Calculations on Bi2Au3Na3 (space group R-3m) with r2SCAN+rVV10 yield a bulk modulus of 35 GPa.

Calculations on tetragonal MoSrO4 with AFQMC on cohesion (against r2SCAN) yield a correction by AFQMC to the cohesive energy of -0.03 eV per atom.